| crystal | case | theory | DOS near E$_{F}$ (about ±0.2 eV) [states/eV per atom] |
|---|---|---|---|
| intermetallic WCr$_{3}$ | thin film exposing the (110) face, roughly 8 angstroms thick | GGA-PBEsol | 1.024 |